DFT-PBEsol run on VNiB3 [Cmcm], (131) facet, non-spin-polarized finished: specific surface energy = 2.30 J/m2
the study of a defect (r2SCAN, against HSE06's band edges) run on MgAl6O10 [Cm], Na interstitial defect (Na_i) finished: ΔHf of the defect at EF = E_VBM + Eg/2 in its most favorable growth limit = -1.37 eV, E_f(Na_i) at EF = E_VBM + Eg/2 with μ_Na at its elemental value = -1.60 eV
DFT (r2SCAN) run on Sc8C5 [C2/m], (20-1) facet finished: specific surface energy = 1.23 J/m2
DFT (r2SCAN) run on Tc3Ge [P63/mmc] finished: average volume per atom = 14.2 Å³ per atom
DFT (r2SCAN) run on Zr3N4 [P21/m] finished: net spin moment = 0.00 μB/atom
DFT (r2SCAN) run on CsK6Lu7Hf5O24 [P-1] finished: mass density = 6.39 g/cm^3, energy above the convex hull of competing phases = 61 meV per atom, cohesion energy = 6.42 eV/atom
r2SCAN+U, under hydrostatic pressure run on PbNiO3 [R3c] finished: bulk modulus B under hydrostatic conditions = 147 GPa
HSE06, of the electrons alone, at long wavelengths run on Nd2Si2O7 [P-1] finished: refr. index = 1.808, birefringence = 0.030
DFT (r2SCAN) run on SiO2 [I4/mmm], face: (1 0 0) finished: (100) surface energy (lowest-energy termination) = 1.09 J/m2
r2SCAN+U run on Ni2Si4O11 [P1] finished: formation enthalpy = -2.37 eV/atom
DFT (r2SCAN) run on Na23Sb7S32 [C2] finished: average volume per atom = 24.2 Å³ per atom
hybrid DFT (HSE06) run on Zn2SnGeN4 [Pmn21] finished: theoretical Eg = 1.94 eV